Simulation summary

r2SCAN predicts that Ti5Al11 (P4mm) has a CIELAB lightness L* of 79, an a* value of 0.00, a color parameter b* of 1 and a chroma (C*ab) of 1. r2SCAN predicts that Sc3ZrP4 (Cmmm) has a CIELAB lightness L* of 69, an a* value of -3, a color parameter b* of -2 and a chroma (C*ab) of 4. r2SCAN predicts that Sc3Ni2In (P4/mmm) has a CIELAB lightness L* of 70, an a* value of 0.00, a color parameter b* of -1 and a chroma (C*ab) of 1. r2SCAN gives La2MgCu4Zn3 (P-4m2) a CIELAB lightness L* of 82, an a* value of 0.00, a color parameter b* of 3 and a chroma (C*ab) of 3. r2SCAN gives ScMgAu2Si2 (P-6m2) a CIELAB lightness L* of 75, an a* value of -2, a color parameter b* of 0.00 and a chroma (C*ab) of 2. r2SCAN gives BaLaAg5Al5 (Pmmm) a CIELAB lightness L* of 81, an a* value of 0.00, a color parameter b* of 3 and a chroma (C*ab) of 3. r2SCAN gives YMg2CuAu4 (R-3m) a CIELAB lightness L* of 84, an a* value of 6, a color parameter b* of 9 and a chroma (C*ab) of 11. r2SCAN gives BaSrPd2 (Amm2) a CIELAB lightness L* of 71, an a* value of -3, a color parameter b* of 0.00 and a chroma (C*ab) of 3. r2SCAN predicts that Nb14WGa (P4/mmm) has a CIELAB lightness L* of 82, an a* value of 4, a color parameter b* of 5 and a chroma (C*ab) of 6. r2SCAN gives C14 Laves phase TbRe2 a CIELAB lightness L* of 82, an a* value of 0.00, a color parameter b* of 5 and a chroma (C*ab) of 5. r²SCAN+rVV10 gives Rb2RhBr2Cl4 (I4/mmm) a CIELAB lightness L* of 47, an a* value of 0.00, a color parameter b* of -14 and a chroma (C*ab) of 14. r2SCAN gives LaGe2 (Cmmm) a CIELAB lightness L* of 75, an a* value of -1, a color parameter b* of 0.00 and a chroma (C*ab) of 1. r²SCAN+rVV10 predicts that Ba2Sr4As3F2 (I4/mmm) has a CIELAB lightness L* of 58, an a* value of 0.00, a color parameter b* of -7 and a chroma (C*ab) of 7. r2SCAN predicts that Ta4NbB6 (Cmmm) has a CIELAB lightness L* of 78, an a* value of 0.00, a color parameter b* of 5 and a chroma (C*ab) of 5. r2SCAN gives Ti6CP2 (P-62m) a CIELAB lightness L* of 81, an a* value of 0.00, a color parameter b* of 16 and a chroma (C*ab) of 16. r2SCAN predicts that Ti8Cu3Ag (P4/mmm) has a CIELAB lightness L* of 83, an a* value of -3, a color parameter b* of 4 and a chroma (C*ab) of 5.